Within HSE06 hybrid DFT, RbHg2ScTe4 in I222 (+0.75% shear strain between [010] and [100]) is found to have a mean distance to the nearest neighbour of 2.837 Å, a shortest distance from Hg to its first shell of neighbours of 2.656 Å and a longest distance from Hg to its first shell of neighbours of 2.659 Å.
V5S4 in I4/m (+1% uniaxial strain along [001], other dimensions held) was studied in vdW-DF2, where its density of states within about 0.2 eV of the Fermi level equals 0.683 states/eV per atom.
Within EV93, Li2AgF3 in P-3m1 is found to have a calculated band gap of 2.49 eV.
Within GGA-PBEsol, chalcopyrite CuBSe2 in #122 ((100)-plane biaxial strain: +1%, cell clamped out of plane) is found to have a calculated band gap of 1.42 eV.
Within PET-MAD-S 1.6 (machine-learned potential), Ga3B4N6As in R3m is found to have a lowest optical phonon at the zone centre (negative if imaginary) of 62.98 cm⁻¹.
C10H12Cl2AgN4O2 in #2 was studied in rVV10, where its formation energy equals -0.22 eV per atom.
Al6NAs5 in #146 was studied in GGA-PBEsol (remark: without LO-TO splitting), where its highest zone-center phonon frequency equals 532 cm⁻¹.
W2MoSe6 in P-6m2 (+0.75% biaxial strain in the (0001) plane) was studied in GW (G0W0 from HSE06), where its calculated band gap equals 1.55 eV.
Within WC, Ag2GaBSe4 in I-42m (remark: doubtful: so small a gap may close between the k-points) is found to have a calculated band gap of 0.06 eV.
intermetallic Mo4Cu3 in #69 (+2.4% [001] uniaxial strain) was studied in HISS, where its calculated band gap equals 0.00 eV.
C24H20Si in #114 (+1% isotropic strain within the (110) plane) was studied in rVV10 (remark: doubtful: the cell isn't fully relaxed), where its mean electron effective mass equals 1.80 electron masses.
Within PET-MAD-S 1.6+D3(BJ) (machine-learned potential), ordered Ba0.5Sr0.5TlI3 in #146 (+4.5% [0001] uniaxial strain) is found to have a volume of 49.2 Å³ per atom.